A 2D form of In2SeTe (space group R3m, No. 160) (1 layer) was studied in r²SCAN+D3(BJ), where its CBM effective mass equals 0.19 m_0.
strontium plumbate (SrPbO3) (space group Cmcm, No. 63) was studied in PBE, where its CBM effective mass equals 0.23 m_0.